Calculations on LaSc2Cu (P4mm) with PBEsol yield a density of states within about 0.2 eV of the Fermi level of 1.673 states/eV per atom and a mean Fermi velocity of 2.032 10⁵ m/s.
Calculations on Ta2Mo3 (Fmmm) with PBEsol yield a density of states within about 0.2 eV of the Fermi level of 0.557 states/eV per atom, a shear modulus (Hill average) of 98.00 GPa, a Young's modulus (Hill average) of 260.0 GPa, a Poisson's ratio (Hill average) of 0.326, a longitudinal speed of sound in a polycrystal of 5.338 km/s and a transverse speed of sound in a polycrystal of 2.710 km/s.
Calculations on Cu3AsTe4 (I-42m) (+2% strain along the [100] axis, no transverse cell relaxation) with PBEsol yield a density of states within about 0.2 eV of the Fermi level of 0.402 states/eV per atom, an energy relative to the unstrained cell of 2.595 meV/atom and a uniaxial stress, positive in tension of 1.552 GPa.
Calculations on Ti2ZrS4Se2 (P3m1) with optPBE-vdW yield a density of states within about 0.2 eV of the Fermi level of 0.198 states/eV per atom.
Calculations on Ta3C2 (P-3m1) with r²SCAN+SOC yield a density of states within about 0.2 eV of the Fermi level of 0.480 states/eV per atom.
With MS-PBEl, we obtain for CaPtCuGe2 (I-4m2) a density of states within about 0.2 eV of the Fermi level of 0.438 states/eV per atom.
With WC, we obtain for Zr2TiAg (P4/mmm) a density of states within about 0.2 eV of the Fermi level of 0.819 states/eV per atom and a mean Fermi velocity of 2.635 10⁵ m/s.
With HSE06, we obtain for YCu3Ga2 (Cmmm) (on the lattice of YCu3Al2) a density of states within about 0.2 eV of the Fermi level of 0.315 states/eV per atom.